Computed values

[HSE12s] W₃Co (#223): DOS near EF (about ±0.4 eV) = 0.390 states/eV per atom, spin polarization ratio near the Fermi energy = -4.55 %, largest on-site spin moment = 2.610 μ_B
[r2SCAN+rVV10] HfZr₃Ga₄Sb₄ (#107): DOS near EF (about ±0.4 eV) = 0.597 states/eV per atom